Computed values

Li4SiGeO6 (space group Cm)
functional: DFT (PBEsol)
bulk modulus: 77 GPa